A surface Hf atom (bonded to 7 O, and to Cl of the adsorbate; 3.3 Å below the adsorbate-free surface's top heavy atom) beside intact adsorbed SiMe2Cl2 on amorphous HfO2 with 6.7 OH per nm² (coverage 0.84 per nm²) was studied in r²SCAN ΔSCF on r²SCAN+rVV10 geometries (remark: its lab check passed, but had no case like this; one small patch, and a learned potential made the glass; its calibration, in a metal, may not carry over; at best metastable, as a reacted form is lower; a bond of the surface opens; less sure for a transition metal in a compound), where its BE(Hf 4f7/2) relative to E_vac of the surface prior to adsorption (single-line experimental calibration) equals 20.95 eV.